Simulation summary

r²SCAN+D3(BJ) run on monoclinic Hf3S2SeTe3 [Cm], neutral tellurium on the sulfur site (site 2 of 2), pure-element reservoirs, 27-atom supercell finished: ΔE_f = 1.32 eV
r²SCAN+rVV10+SOC run on monoclinic Ge2SnF8 [C2/m], atomically thin sheet, 2-layer finished: electron effective mass m* = 1.00 m_0
r²SCAN+D3(BJ) run on PdGeSe4 [P2/m], sheet, 1 layer finished: cleavage energy E_cl = 0.34 J m-2
HISS run on tetragonal PtCo2 [I4/mmm] finished: calculated electronic band gap = 0.00 eV